Computed values

Calculations on Mo4O11 [#14] with optB88-vdW//rev-vdW-DF2 (remark: not checked against measurements; has imaginary modes; its phonons are doubtful) yield a Gibbs free energy of formation at 200 °C from solid Mo and O2 gas at 1 bar (harmonic approximation) of -1.854 eV atom⁻¹, a Gibbs free energy of formation at 300 °C from solid Mo and O2 gas at 1 bar (harmonic approximation) of -1.790 eV atom⁻¹ and a Gibbs free energy of formation at 400 °C from solid Mo and O2 gas at 1 bar (harmonic approximation) of -1.726 eV atom⁻¹. With r²SCAN + T-matrix and Boltzmann transport, we obtain for a vacancy on O's site in MgO [Fm-3m] (charge +2, no free-carrier scattering, 1e20 defects/cm³) (remark: this method missed its lab check on dopants that give free carriers; the defect's scattering is probably a little low; a lower structure may have been missed; this charge state may not be the stable one) a phonon heat conductivity at a temperature of 200 K of 63.6 W/m·K, a phonon heat conductivity at a temperature of 400 K of 32.2 W/m·K and a phonon heat conductivity at a temperature of 600 K of 21.2 W/m·K.